First-principles data

Ba3Hf2NbO12Ta (R3m, No. 160), ion: Cu, by: interstitial, directions: 1 by a learned potential (on structures that it relaxed and DFT didn't) → E_m (Cu_i, lowest-barrier path, MLIP) 3.77 eV
Sc8C3O6 (P-31m), ion: Cu, by: interstitial, directions: 1 by a learned potential (on structures that it relaxed and DFT didn't) → E_m (Cu_i, lowest-barrier path, MLIP) 4.06 eV
Co2Mg5O8 (Immm, No. 71), ion: Cu, by: interstitial, directions: 1 by a learned potential (on structures that it relaxed and DFT didn't) → E_m (Cu_i, lowest-barrier path, MLIP) 6.12 eV
CrFeNiO6Sn (R3, No. 146), ion: Cu, by: interstitial, directions: 1 by a learned potential (on structures that it relaxed and DFT didn't) → E_m (Cu_i, lowest-barrier path, MLIP) 1.84 eV
Dy2O7Pt2 (Fd-3m, No. 227), ion: Cu, by: interstitial, directions: 1 by a learned potential (on structures that it relaxed and DFT didn't) → E_m (Cu_i, lowest-barrier path, MLIP) 2.22 eV
Al10Gd12Mg3O48Si6 (R-3, No. 148), ion: Cu, by: interstitial, directions: 1 by a learned potential (on structures that it relaxed and DFT didn't) → E_m (Cu_i, lowest-barrier path, MLIP) 3.87 eV
K6O28Ta5V5 (Cm, No. 8), ion: Cu, by: interstitial, directions: 1 by a learned potential (on structures that it relaxed and DFT didn't) → E_m (Cu_i, lowest-barrier path, MLIP) 1.79 eV
alpha-magnesium pyrovanadate (P21/c, No. 14), ion: Cu, by: interstitial, directions: 1 by a learned potential (on structures that it relaxed and DFT didn't) → E_m (Cu_i, lowest-barrier path, MLIP) 1.13 eV
Al2FeO6V (R3, No. 146), ion: Cu, by: interstitial, directions: 1 by a learned potential (on structures that it relaxed and DFT didn't) → E_m (Cu_i, lowest-barrier path, MLIP) 1.81 eV
Ba7Hf6Nb2O24 (R-3m), ion: Cu, by: interstitial, directions: 1 by a learned potential (on structures that it relaxed and DFT didn't) → E_m (Cu_i, lowest-barrier path, MLIP) 3.53 eV
MgMnO3 (R-3), ion: Cu, by: interstitial, directions: 1 by a learned potential (on structures that it relaxed and DFT didn't) → E_m (Cu_i, lowest-barrier path, MLIP) 2.46 eV
In4Lu2O9 (P63cm, No. 185), ion: Cu, by: interstitial, directions: 1 by a learned potential (on structures that it relaxed and DFT didn't) → E_m (Cu_i, lowest-barrier path, MLIP) 1.02 eV
Ba2BiO6Sc (Fm-3m, No. 225), ion: Cu, by: interstitial, directions: 1 by a learned potential (on structures that it relaxed and DFT didn't) → E_m (Cu_i, lowest-barrier path, MLIP) 0.90 eV